| crystal | system | theory | remark | result |
|---|---|---|---|---|
| gas-phase ion-pair formation e⁻ + HfCl4(OMe2) → HfCl3(OMe2)⁺ + Cl⁻ + e⁻ | - | B2GP-PLYP-D3(BJ)//ωB97X-D3(BJ) | not checked against measurements | thermochemical threshold energy at 0 K 7.15 eV |
| gas-phase reaction RuO4 + SiH(OSiH3)3 → RuO2(OSi(OSiH3)3)(OH) | second reactant: a molecular model of a hydride; surface modeled: silica | PBE0-D3(BJ)//ωB97X-D3(BJ) | not checked against measurements | activation enthalpy at 298 K (from separated reactants, singlet path) 22.2 kJ/mol |